Simulation summary

- bare Ru(0001), reaction SiMe3Cl → SiMe3* + Cl* (SiMe3Cl = chlorotrimethylsilane), 1.01 nm² cell: RPBE//r2SCAN+rVV10 (remark: not checked against measurements) ΔE, separated reactants → adsorbed products, annealed surface -0.17 eV